crystal	symmetry	case	method	remark	log₁₀ D (D in m²/s) at 100 °C	log₁₀ D (D in m²/s) at 400 °C	log₁₀ D (D in m²/s) at 800 °C	activation energy for diffusion from the Arrhenius slope at 400 °C [eV]	log10 D0 (D0 in m²/s, T = 400 °C)
IrO2	P42/mnm, No. 136	Cl(i) diffusion, at rest Cl takes a site of O and pushes that atom out, in the slowest direction, within the (001) plane	r²SCAN + harmonic transition-state theory	not checked against measurements; one saddle of the network is mostly a move of host atoms, with an assumed prefactor; an unconverged hop may be higher; a lower path may have been missed; most of the impurity would be trapped at vacancies, so a measured diffusivity would be lower; reaching this path from the most stable site may cost more	-21.1	-15.2	-12.6	0.96	-8.0
VSi2	P6222	S migration by the interstitial mechanism, on the way S takes a site of Si and pushes that atom out, in the slowest direction, along [001]	RPBE + harmonic transition-state theory on rescaled r²SCAN geometries and vibrations	not checked against measurements; an unconverged hop may be higher; most of the impurity would be trapped at vacancies, so a measured diffusivity would be lower; reaching this path from the most stable site may cost more	-14.2	-10.6	-9.0	0.59	-6.2
V2N	P-31m	O migration by the interstitial mechanism, in the slowest direction, along [001]	r²SCAN+rVV10 + harmonic transition-state theory on rescaled r²SCAN geometries and vibrations	not checked against measurements; one saddle of the network is mostly a move of host atoms, with an assumed prefactor	-42.3	-26.3	-18.9	2.65	-6.4
TiSi2	Cmcm	C migration by the interstitial mechanism, in the slowest direction, along [010]	RPBE + harmonic transition-state theory on rescaled r²SCAN geometries and vibrations	not checked against measurements; most of the impurity would be trapped at vacancies, so a measured diffusivity would be lower	-29.5	-18.8	-13.9	1.77	-5.6
NbSi2	P6222, No. 180	B(i) diffusion, in the slowest direction, along [001]	r²SCAN + harmonic transition-state theory	not checked against measurements	-39.3	-24.4	-17.5	2.48	-5.8
W	Pm-3n, No. 223	He(i) diffusion	r²SCAN+rVV10 + harmonic transition-state theory on rescaled r²SCAN geometries and vibrations	not checked against measurements; rough, as the barrier is comparable to kT; most of the impurity would be trapped at vacancies, so a measured diffusivity would be lower	-8.4	-7.8	-7.6	0.09	-7.1
TaN	P-6m2, No. 187	Cl(i) diffusion, at rest Cl takes a site of N and pushes that atom out, in the slowest direction, within the (001) plane	r²SCAN + harmonic transition-state theory	not checked against measurements; the small cell strains the interstitial, raising its energy; the small cell strains the saddle, raising its energy; a lower path may have been missed; most of the impurity would be trapped at vacancies, so a measured diffusivity would be lower; reaching this path from the most stable site may cost more	-68.6	-41.0	-28.2	4.59	-6.6